DFT results

Formula, Space group, Case, Theory, Remark, Result
barium iridium oxide (Ba2Ir3O8), C2/m, "(110) surface plane, 5.6 Å film", SG4, -, density of states within about 0.2 eV of the Fermi energy 0.514 states/eV per atom
Pt2GeSn(001) slab, Pmmn, 13.7 Å film, v2-sregTM, -, density of states within about 0.2 eV of the Fermi energy 0.376 states/eV per atom
L12 Ni3Fe(311) slab, -, 6.3 Å film, LDA, -, density of states within about 0.2 eV of the Fermi energy 1.093 states/eV per atom; spin polarization P close to the Fermi level -65.81 %; max. atomic spin moment ms 3.086 μB
intermetallic Hf2TaAu(110) slab, P4/mmm, 11.8 Å film, WC, -, density of states within about 0.2 eV of the Fermi energy 0.945 states/eV per atom
intermetallic V3Au2, I4/mmm, -, r2SCAN, -, density of states within about 0.2 eV of the Fermi energy 0.754 states/eV per atom
hafnium rhodium silicide (HfRhSi), Pnma, "(100) surface plane, 12.9 Å film", HSE06, -, density of states within about 0.2 eV of the Fermi energy 0.310 states/eV per atom
intermetallic V7Cr(100) slab, I4/mmm, 8.3 Å film, vdW-DF-C09, -, density of states within about 0.2 eV of the Fermi energy 1.466 states/eV per atom
gold antimonide (Au3Sb2), Ibam, "(010) surface plane, 5.7 Å film", HSE06, -, density of states within about 0.2 eV of the Fermi energy 0.484 states/eV per atom
HfTi2Al4, I4/mmm, "(101) surface, 8.3 Å film", PBEsol, -, density of states within about 0.2 eV of the Fermi energy 0.833 states/eV per atom
MgAl2B6, P6/mmm, -, WC, -, density of states within about 0.2 eV of the Fermi energy 0.092 states/eV per atom
intermetallic NbW2Mo4(100) slab, I4mm, 4.7 Å film, HSE06, -, density of states within about 0.2 eV of the Fermi energy 0.940 states/eV per atom
TiNb, Pm-3m, "(110) surface, 13.7 Å film", PBEsol, -, density of states within about 0.2 eV of the Fermi energy 1.715 states/eV per atom
LaNiGe, P63/mmc, -, PBEsol, -, density of states within about 0.2 eV of the Fermi energy 1.065 states/eV per atom; polycrystalline shear modulus in the Voigt-Reuss-Hill approximation 28.56 GPa; Hill-averaged Young's modulus 77.90 GPa; C11 144.2 GPa; C12 96.36 GPa; C13 68.61 GPa
intermetallic MgScRhPd(110) slab, F-43m, 8.9 Å film, vdW-DF3-opt1, doubtful, density of states within about 0.2 eV of the Fermi energy 0.492 states/eV per atom
magnesium hafnium nitride (MgHf4N5), I4/m, "(100) surface plane, 10.6 Å film", HSE06, -, density of states within about 0.2 eV of the Fermi energy 0.278 states/eV per atom
intermetallic Ag2In3Bi(110) slab, Fmm2, 4.9 Å film, HSE06, -, density of states within about 0.2 eV of the Fermi energy 0.343 states/eV per atom
lanthanum nickel indium germanide (La3NiIn3Ge2), P-62m, -, r2SCAN, -, density of states within about 0.2 eV of the Fermi energy 0.560 states/eV per atom
intermetallic ScAuAgGa(110) slab, F-43m, 9.2 Å film, PBEsol, -, density of states within about 0.2 eV of the Fermi energy 0.532 states/eV per atom
intermetallic RuNi3Al4(110) slab, P4/mmm, 6.2 Å film, PBEsol, -, density of states within about 0.2 eV of the Fermi energy 0.480 states/eV per atom
Ta2V2CN3(11-20) slab, P3m1, 6.2 Å film, HSE06, -, density of states within about 0.2 eV of the Fermi energy 0.211 states/eV per atom
palladium selenide (PdSe), -, "(11-20)-cut slab, about 11 Å thick", PBEsol, -, density of states within about 0.2 eV of the Fermi energy 0.474 states/eV per atom
intermetallic HfZr2Ag, P4/mmm, -, r2SCAN, -, density of states within about 0.2 eV of the Fermi energy 0.727 states/eV per atom
molybdenum cobalt silicide (MoCo3Si5), P3m1, "(11-20) surface plane, 3.8 Å film", LDA, -, density of states within about 0.2 eV of the Fermi energy 0.630 states/eV per atom
intermetallic V2Co2Au, P4/mbm, -, r2SCAN, -, density of states within about 0.2 eV of the Fermi energy 0.982 states/eV per atom